First-principles data

With PBEsol, we obtain for CaP2Zr (R-3m, no. 166) a ρ(300 K) of 27 μΩ·cm.
With PBEsol, we obtain for GeRe (P2_13, no. 198) a ρ(300 K) of 78 μΩ·cm.
With r2SCAN, we obtain for SiTiW (Pmmn, no. 59) (keeping the WMoSi lattice) a ρ(300 K) of 60 μΩ·cm.
Calculations on Mo (Im-3m) (-0.5% uniaxial strain along [110]) with PBEsol yield a ρ(300 K) of 5 μΩ·cm. As measured, unstrained Mo (Im-3m) has a resistivity of 5 μΩ cm.
With r2SCAN, we obtain for AlNbNi2 (P4/mmm, no. 123) a ρ(300 K) of 11 μΩ·cm.
With PBEsol, we obtain for Al2Mg6Sr (P4/mmm, no. 123) a ρ(300 K) of 11 μΩ·cm.
With r2SCAN, we obtain for InSi2 (R-3m) a ρ(300 K) of 22 μΩ·cm.
With PBEsol, we obtain for SrGe3Si (I4mm) a ρ(300 K) of 28 μΩ·cm.